{"formula": "Rb₂PH", "sg": "Pnma", "xc": "r2SCAN+rVV10", "energy above the ground-state hull [meV/atom]": 0.0, "cohesive energy per atom [eV per atom]": 2.33, "crystal density [g/cm^3]": 2.54}
{"formula": "Ga₃Hf₅", "sg": "P6₃/mcm", "xc": "DFT-r2SCAN", "real part ε_1 of the complex permittivity for 633 nm light": 6.2, "imaginary permittivity ε″ at 633 nm": 24}